Simulation summary

- NbWCSi (Pmm2), substitutional Ga on the Si site (Ga_Si), 1/8 substitution: MACE-MPA-0 (machine-learned potential) substitution energy 0.42 eV
- antimony selenoiodide (SbSeI) (Pnma), substitutional S on the Se site (S_Se), 1/8 substitution: MACE-MPA-0+D3(BJ) (machine-learned potential) substitution energy -0.12 eV
- Mo4S3Se2Te3 (P3m1), substitutional Re on the Mo site (Re_Mo) (site 2 of 4), 1/12 substitution: MACE-MPA-0+D3(BJ) (machine-learned potential) substitution energy 1.38 eV
- Mg2Hg2SeS3 (Fmm2), substitutional Sb on the S site (Sb_S) (site 1 of 2), 1/12 substitution: DFT-PBEsol substitution energy 2.55 eV
- KNaTa2O6 (P4/mmm), Cl substituting for O (4-fold site), 1 in 24: DFT-PBEsol substitution energy 3.67 eV
- Hg2SSe (P3m1), substitutional Br on the S site (Br_S) (site 1 of 2), 1/8 substitution: DFT-r2SCAN substitution energy -0.27 eV
- cubic potassium manganese fluoride, substitutional Ni on the Mn site (Ni_Mn), 1/8 substitution: DFT-PBE (remark: doubtful: it includes the strain energy of another functional's geometry) substitution energy 2.01 eV
- InGaAl2O6 (R3), substitutional Sn on the In site (Sn_In), 1/4 substitution: MACE-MPA-0 (machine-learned potential) substitution energy 0.60 eV
- K6Si2O7 (P2_1/c), substitutional N on the O site (N_O) (site 3 of 4), 1/14 substitution: DFT-r2SCAN substitution energy 5.28 eV
- NbNi3 (Pmmn), Ta substituting for Nb, 1 in 8: DFT-PBEsol substitution energy -0.21 eV
- fluorite-type nickel disilicide, substitutional In on the Si site (In_Si), 1/16 substitution: DFT (LDA) (remark: doubtful: it includes the strain energy of another functional's geometry) substitution energy 1.00 eV
- Ge5SiN8 (R-3m), C substituting for N (next to 4 Ge), 1 in 16: MACE-MPA-0 (machine-learned potential) substitution energy 2.48 eV
- MoSi2-type Ti2Zn (I4/mmm), Cu substituting for Zn, 1 in 9: PET-OMat-S (machine-learned potential) substitution energy 0.18 eV
- Hf2ZrTi2N5 (R3m), Ta substituting for Zr, 1 in 4: DFT (LDA) substitution energy 1.55 eV
- zinc-blende gallium bismuthide, substitutional Sn on the Bi site (Sn_Bi), 1/16 substitution: DFT-r2SCAN substitution energy 0.12 eV
- Fe6PtPd (P4/mmm), substitutional Ni on the Fe site (Ni_Fe) (site 2 of 2), 1/24 substitution: DFT-PBEsol substitution energy -0.42 eV
- Ge3Si3N8 (C2), substitutional Al on the Ge site (Al_Ge) (site 1 of 2), 1/6 substitution: SCAN (remark: doubtful: it includes the strain energy of another functional's geometry) substitution energy -1.60 eV
- Ba2HfZrO6 (P4/mmm), N substituting for O (next to 2 Hf), 1 in 18: DFT-PBEsol substitution energy 5.50 eV
- ZrTiGe2Si2 (C2), substitutional As on the Si site (As_Si) (14-fold site), 1/12 substitution: DFT-PBEsol substitution energy -0.31 eV
- potassium tetrafluoroiodate (KIF4) (Fmmm), substitutional Te on the I site (Te_I), 1/4 substitution: DFT-PBEsol substitution energy -1.17 eV
- Ge3Si (P6_3mc), substitutional Al on the Ge site (Al_Ge) (next to 1 Ge and 3 Si), (0001)-oriented, in-plane biaxial strain of -1.6%, 1 of 24 sites doped: DFT-PBEsol substitution energy 0.49 eV
- La3CuGeSe7 (P6_3), substitutional Sb on the Se site (Sb_Se) (site 1 of 3), 1/14 substitution: DFT-PBEsol substitution energy 2.53 eV
- GeSiO4 (Cmmm), substitutional Ga on the Si site (Ga_Si), 1/8 substitution: DFT-PBE substitution energy 3.93 eV
- Zr4C3N (R-3m), substitutional F on the N site (F_N), 1/4 substitution: DFT-PBE substitution energy -0.45 eV